Computed values

| Compound | Symmetry | System | Method | Remark | Result |
|---|---|---|---|---|---|
| alpha-quartz SiO₂ | - | Naᵢ–B_Si complex, charge 0, atom: B with 4 O at 1.43 to 1.52 Å, part of the defect | PBEsol ΔSCF on r2SCAN geometries | such values missed their lab check, which had only other elements | ΔEB(B 1s) relative to B_Si (q = -1) 1.13 eV |
| OH-terminated m-HfO₂(1̄11) (terminal OH: 2.3 nm⁻², bridging OH: 2.3 nm⁻²) | - | B atom (bonded to 3 F, and to O of the surface) of intact adsorbed BF3, surface coverage 0.76 nm⁻² | r2SCAN ΔSCF on r2SCAN+rVV10 geometries | not checked against measurements | B 1s chemical shift referenced to the boron atom bonded to 3 F in the free BF₃ molecule -3.38 eV; initial-state contribution to the B 1s core-level shift relative to B bonded to 3 F in gas-phase BF₃ -0.80 eV; final-state contribution to the B 1s core-level shift relative to B bonded to 3 F in gas-phase BF₃ -2.58 eV |
| h-BN | - | Hᵢ–Hᵢ complex, at the measured lattice, charge 0, atom: B with 3 N at 1.45 Å, 2.3 Å from the defect | HSE06 ΔSCF on r2SCAN geometries | such values missed their lab check, which had only other elements | EB(B 1s) − EB(B 1s, perfect crystal) 0.03 eV |
| 4H-SiC | - | Cᵢ–B_Si complex, 4H polytype, charge +1, on the Si site with 4 C at 1.88 to 1.89 Å, atom: B with 3 C at 1.46 to 1.57 Å, part of the defect | HSE06 ΔSCF on r2SCAN geometries | such values missed their lab check, which had only other elements | ΔEB(B 1s) relative to B_Si (q = -1) 0.79 eV |
| H–Si(100)(2×1) with one Si–H bond per dimer atom | - | B atom (in B2H5; bonded to 4 H and B) of the adsorbed product of the step Si-H* + B2H6 → Si-B2H5* + H2, surface coverage 0.85 nm⁻² | HSE06 ΔSCF on r2SCAN+rVV10 geometries | not checked against measurements; the product may have lower forms; less sure, as electrons probably drifted into a level that the hole pulls down | B 1s BE shift (reference: B attached to B and 4 H in B₂H₆ vapor) -1.95 eV |
| wurtzite AlN | P63mc | B on Al's site next to interstitial H, charge +1, atom: B with 3 N at 1.52 to 1.53 Å, part of the defect | PBEsol ΔSCF on r2SCAN geometries | such values missed their lab check, which had only other elements | ΔEB(B 1s) relative to B_Al (q = 0) 0.56 eV |
| clean Ru(0001) | - | B atom (in BCl2; bonded to 2 Cl, and to 3 Ru of the surface) of the adsorbed product of the step BCl3 → BCl2* + Cl*, surface coverage 0.99 nm⁻² | r2SCAN ΔSCF on r2SCAN+rVV10 geometries | not checked against measurements; the product may have lower forms | ΔBE(B 1s) vs. B bonded to 3 Cl in gas-phase BCl₃, after adding the work function Φ of the adsorbate-free surface -4.85 eV; initial-state B 1s binding energy shift (vs. B bound to 3 Cl in gaseous BCl₃, work function of the adsorbate-free surface added) -1.27 eV; screening contribution to the B 1s binding energy shift with respect to B bound to 3 Cl in gaseous BCl₃, with the work function of the adsorbate-free surface added -3.58 eV |
| RuAl(110) (clean surface) | - | B atom (in B2H4; bonded to 2 H and B, and to 2 Ru of the surface) of reacted B2H6 (split into B2H4 (on Ru) and 2 × H (on Ru)), surface coverage 1.00 nm⁻² | PBEsol ΔSCF on r2SCAN+rVV10 geometries | not checked against measurements; other products may be lower | EB(B 1s) + Φ(adsorbate-free surface) − EB(B 1s, B bonded to 4 H and B in B₂H₆ gas) -2.58 eV |